Computed values

Au_4 cluster on the clean Ti-terminated TiN(111) surface (most stable configuration found, no reaction with the surface) was studied in DFT (PBEsol) (remark: the same calculation in r2SCAN+rVV10 missed its lab check; the program warned about an electronic state; the slab's magnetism may be an artefact), where its energy per atom to break the cluster up completely into isolated adatoms on the surface equals 0.08 eV and its detachment energy of one atom to an isolated adatom equals 0.11 eV.